Simulation summary

Formula; System; Method; Remark; Result
gaseous FeO(OH)2; name: dihydroxooxoiron; r²SCAN-D4//ωB97X-D3(BJ); "not checked against measurements; a ground state's spin is unsure"; adiabatic ionization energy 9.74 eV
gaseous Co(SiH3)(CO)2; name: dicarbonyl(silyl)cobalt; ωB97M-V//ωB97X-D3(BJ); "not checked against measurements; a ground state's spin is unsure"; "adiabatic ionisation energy to the rearranged cation 7.01 eV; adiabatic electron affinity (EA_a) 1.75 eV"
gaseous InCl(dmae); name: chloro(2-dimethylaminoethoxo)indium; ωB97M-V//ωB97X-D3(BJ); not checked against measurements; adiabatic ionization energy 6.51 eV
gaseous MoCpCl(CO); name: carbonylchloro(cyclopentadienyl)molybdenum; PBE0-D3(BJ)//ωB97X-D3(BJ); "not checked against measurements; a ground state's spin is unsure"; adiabatic ionization energy 6.94 eV
gaseous Ga(NMe2)3; name: tris(dimethylamido)gallium; B2GP-PLYP-D3(BJ)//ωB97X-D3(BJ); not checked against measurements; "adiabatic ionization energy 7.28 eV; adiabatic electron affinity (EA_a) 0.04 eV; anion VDE 0.90 eV"
gaseous TiF3(NCMe); name: (acetonitrile)trifluorotitanium; ωB97M-V//ωB97X-D3(BJ); not checked against measurements; adiabatic ionization energy 6.97 eV
gaseous AlMe(tBu); name: (tert-butyl)(methyl)aluminium; CCSD(T)//ωB97X-D3(BJ); -; adiabatic ionization energy 6.04 eV
gaseous GaCl2(NHtBu); name: (tert-butylamido)dichlorogallium; ωB97M-V//ωB97X-D3(BJ); "not checked against measurements; the ion is at best metastable"; adiabatic ionization energy 8.65 eV
gaseous NHF2; name: difluoroamine; r²SCAN-D4//ωB97X-D3(BJ); not checked against measurements; "adiabatic ionization energy 10.90 eV; adiabatic electron affinity (anion is a weakly bound complex of fragments) 1.93 eV; anion VDE (anion is a weakly bound complex of fragments) 3.69 eV"
gaseous PCl3; name: phosphorus trichloride; B2GP-PLYP-D3(BJ)//ωB97X-D3(BJ); not checked against measurements; "adiabatic ionization energy 9.68 eV; adiabatic electron affinity (EA_a) 1.33 eV; anion VDE 3.73 eV"
gaseous CHBrI2; name: bromodiiodomethane; ωB97M-V//ωB97X-D3(BJ); not checked against measurements; "adiabatic ionisation energy to the rearranged cation 9.16 eV; EA_v 0.61 eV; adiabatic electron affinity (EA_a) 1.42 eV; anion VDE 2.59 eV"
gaseous ZnFBr; name: bromofluorozinc; ωB97M-V//ωB97X-D3(BJ); not checked against measurements; "adiabatic ionization energy 11.10 eV; EA_v 0.26 eV; adiabatic electron affinity (EA_a) 1.07 eV; anion VDE 2.28 eV"
gaseous SnCl3(OSiH3); name: trichloro(siloxo)tin; B2GP-PLYP-D3(BJ)//ωB97X-D3(BJ); "not checked against measurements; the ion is at best metastable"; adiabatic ionization energy 10.62 eV
gaseous ZrCl2(OPh); name: dichloro(phenoxo)zirconium; ωB97M-V//ωB97X-D3(BJ); not checked against measurements; adiabatic ionization energy 7.18 eV
gaseous Ru(NMe2); name: (dimethylamido)ruthenium; PBE0-D3(BJ)//ωB97X-D3(BJ); "not checked against measurements; a ground state's spin is unsure"; adiabatic ionization energy 6.66 eV
gaseous Ta(NEt2)2; name: bis(diethylamido)tantalum; r²SCAN-D4//ωB97X-D3(BJ); "not checked against measurements; a ground state's spin is unsure"; "adiabatic ionisation energy to the rearranged cation 5.40 eV; adiabatic electron affinity (EA_a) 0.04 eV; anion VDE 0.15 eV"
gaseous CH3; name: methyl radical; ωB97M-V//ωB97X-D3(BJ); -; "adiabatic ionization energy 9.74 eV; adiabatic electron affinity (EA_a) 0.05 eV"
gaseous WO2(OiPr); name: isopropoxodioxotungsten; ωB97M-V//ωB97X-D3(BJ); not checked against measurements; adiabatic ionization energy 8.65 eV
gaseous BCl2BCl; -; ωB97M-V//ωB97X-D3(BJ); not checked against measurements; adiabatic ionization energy 7.52 eV
gaseous YCl(NEtMe); name: chloro(ethylmethylamido)yttrium; ωB97M-V//ωB97X-D3(BJ); not checked against measurements; adiabatic ionisation energy to the rearranged cation 5.52 eV
gaseous Co(CO)(NO)(CNMe); name: carbonyl(methyl isocyanide)(nitrosyl)cobalt; PBE0-D3(BJ)//ωB97X-D3(BJ); not checked against measurements; "adiabatic ionization energy 6.61 eV; EA_v 0.37 eV"
gaseous MoO2H; name: hydridodioxomolybdenum; ωB97M-V//ωB97X-D3(BJ); "not checked against measurements; unsure, as CCSD(T) disagrees"; adiabatic ionisation energy to the rearranged cation 7.80 eV
gaseous ZrF2Cl2; name: dichlorodifluorozirconium; B2GP-PLYP-D3(BJ)//ωB97X-D3(BJ); not checked against measurements; "adiabatic ionization energy 11.42 eV; EA_v 0.19 eV; adiabatic electron affinity (EA_a) 1.12 eV; anion VDE 2.09 eV"
gaseous W(PF3)2; name: bis(trifluorophosphine)tungsten; B2GP-PLYP-D3(BJ)//ωB97X-D3(BJ); "not checked against measurements; a ground state's spin is unsure"; adiabatic ionization energy 7.25 eV
gaseous NiCl(AsH3); name: (arsine)chloronickel; ωB97M-V//ωB97X-D3(BJ); not checked against measurements; adiabatic ionization energy 8.25 eV
gaseous TiCl3(OtBu); name: (tert-butoxo)trichlorotitanium; ωB97M-V//ωB97X-D3(BJ); "not checked against measurements; the ion is at best metastable"; adiabatic ionization energy 10.03 eV
gaseous GeCl3(OSiH3); name: trichloro(siloxy)germane; r²SCAN-D4//ωB97X-D3(BJ); "not checked against measurements; the ion is at best metastable"; adiabatic ionization energy 10.18 eV
gaseous TiCl3; name: titanium trichloride; r²SCAN-D4//ωB97X-D3(BJ); not checked against measurements; "adiabatic ionization energy 8.67 eV; EA_v 1.45 eV; adiabatic electron affinity (EA_a) 1.84 eV; anion VDE 2.30 eV"
gaseous WF5(NEt2); name: (diethylamido)pentafluorotungsten; PBE0-D3(BJ)//ωB97X-D3(BJ); "not checked against measurements; the ion is at best metastable"; adiabatic ionization energy 8.89 eV
gaseous CH2Ph; name: benzyl radical; PBE0-D3(BJ)//ωB97X-D3(BJ); -; adiabatic ionization energy 7.27 eV
gaseous SF3Br; name: bromotrifluorosulfur; CCSD(T)//ωB97X-D3(BJ); -; adiabatic ionization energy 9.65 eV
gaseous CFCl2I; name: dichlorofluoroiodomethane; r²SCAN-D4//ωB97X-D3(BJ); -; adiabatic ionization energy 9.67 eV